First-principles data

Within rev-vdW-DF2, the band of the Si-O stretch of OH bonded to Si (mixed with the motion of the slab's own bonds; the lower in wavenumber of 2 such; 4 modes per cell) at the reacting site before the step O-H* + Si(nPr)(OMe)3 → O-Si(OMe)3* + C3H8 on amorphous SiO₂ with a surface OH density of 4.1 nm⁻² (1.5 nm² cell) (remark: one small patch, and a learned potential made the glass) is found to have an avg. bond length (stretching bonds) of 1.635 Å. Within DFT-PBEsol, the band of the N-C stretch of CH3 bonded to N (mixed with the N-C stretch of CH2 bonded to N and Ru; one mode per cell) at the reacting site after the step NMe2* → MeN=CH2* + H* (earlier: NMe2 is adsorbed alone) on clean (0001) surface of ruthenium (1.0 nm² cell) (remark: the product may have lower forms) is found to have an avg. bond length (stretching bonds) of 1.457 Å. The band of the Se-H stretch of weakly hydrogen-bonded SeH bonded to Si (one mode per cell) at the reacting site after the step H2Se(g) → SeH* + H* (at the two atoms of one dimer (bare Si and bare Si)) on otherwise Cl-terminated Si(001)-2×1 (2.4 nm² cell) was studied in DFT-PBEsol (remark: the product may have lower forms), where its avg. bond length (stretching bonds) equals 1.491 Å. Within DFT-PBEsol, the band of the symmetric N-H stretch of NH2 bonded to Si (one mode per cell) at the reacting site after the step Ru(dmbd)(CO)3 → Ru(dmbd)(CO)2* + CO (dmbd = 2,3-dimethylbutadiene) on β-Si₃N₄(0001) with 6.0 NH₂/nm² and 6.0 NH/nm² (1.5 nm² cell) (remark: the product may have lower forms) is found to have an avg. bond length (stretching bonds) of 1.024 Å.